We ran rMS-RPBEl on a (111)-oriented cubic RhIn2 surface (space group Fm-3m) (3.6 Å film) and found that its workfunction is 4.06 eV.

When a (110)-oriented cubic ScIrCoSn surface (space group F-43m) (6.7 Å film) is calculated with r2SCAN meta-GGA, the workfunction is 4.08 eV.

We ran r2SCAN meta-GGA on a (100)-oriented monoclinic Mn3Zn2Ga2 surface (space group C2/m) (4.5 Å film) (remark: doubtful) and found that its workfunction is 4.33 eV.

When a (11-20) film of Zr2WVC4 (about 8 Å thick) is calculated with HSE12s, the workfunction is 3.56 eV.

When a (010)-oriented monoclinic Sc3SbSe2 surface (space group C2/c) (17.6 Å film) is calculated with vdW-DF3-opt1, the workfunction is 3.93 eV.

We ran WC on a (001)-oriented triclinic Ni8SnAs2 surface (space group P-1) (18.0 Å film) and found that its workfunction is 4.74 eV.

When the (10-10) surface of Sr6RhSb2 (space group P-62m) (7.5 Å film) is calculated with r2SCAN meta-GGA, the workfunction is 2.53 eV.

When a (10-11)-oriented rhombohedral AgCu2Sn4 surface (space group R-3m) (3.7 Å film) is calculated with SOGGA, the workfunction is 4.25 eV.

We ran DFT (PBEsol) on the (11-20) surface of rhombohedral hafnium indium carbide (Hf2InC) (space group R3m) (8.2 Å film) and found that its workfunction is 3.37 eV.

We ran HISS on a (11-20)-oriented rhombohedral AlSnS2 surface (space group R-3m) (3.5 Å film) and found that its workfunction is 5.05 eV.

We ran DFT (PBEsol) on the (001) surface of Sr2Ga2Ge (space group C2/m) (10.5 Å film) and found that its workfunction is 2.74 eV.

We ran optB86b-vdW on a (001) film of TiGe (about 9 Å thick, with Hf for the outermost Ti) and found that its workfunction is 3.90 eV.

We ran vdW-DF2 on a (110)-oriented monoclinic Rb2TaF2Br4 surface (space group C2/m) (11.9 Å film) and found that its workfunction is 3.66 eV.

When a (100)-oriented tetragonal TiRhPtZn surface (space group I-4m2) (8.0 Å film) is calculated with r2SCAN meta-GGA, the workfunction is 4.64 eV.

When a sheet of Ni2AsSe2 (space group P63/mmc) (1 layer) is calculated with r2SCAN+D3(BJ), the workfunction is 5.33 eV.

When the (11-20) surface of Sr2P (space group R-3m) (8.8 Å film) is calculated with DFT (PBEsol), the workfunction is 2.53 eV.

We ran SCAN+rVV10 on a (11-20) film of TaNi2P2 (about 15 Å thick (on the ordered crystal's own axes), with Pt for the outermost Ni) and found that its workfunction is 5.08 eV.

When a (100)-oriented tetragonal BaNbRhAs2 surface (space group I-4m2) (12.2 Å film) is calculated with MS1, the workfunction is 3.81 eV.

We ran AM05 on a (10-10)-oriented trigonal Mg2Pd3Sn surface (space group P-3m1) (11.7 Å film) and found that its workfunction is 3.35 eV.

We ran r2SCAN meta-GGA on a (110)-oriented tetragonal CaHf4Zn5 surface (space group P4/mmm) (9.4 Å film) and found that its workfunction is 3.91 eV.

We ran optB88-vdW on a (001)-oriented cubic Al5S8 surface (space group F-43m) (14.7 Å film) and found that its workfunction is 5.97 eV.

We ran r2SCAN+rVV10 on a (11-20)-oriented trigonal NiCu5 surface (space group P-3m1) (5.0 Å film) and found that its workfunction is 4.46 eV.

We ran HSE06 hybrid DFT on a (0001)-oriented rhombohedral Pd3AuSn2Sb6 surface (space group R-3) (7.5 Å film) (remark: doubtful: the k-mesh, or the interpolation on it, may be too coarse) and found that its workfunction is 4.59 eV.

When a (100) film of MgLa2P2 (about 12 Å thick (on the ordered crystal's own axes), with Y for the outermost La) is calculated with optPBE-vdW, the workfunction is 3.14 eV.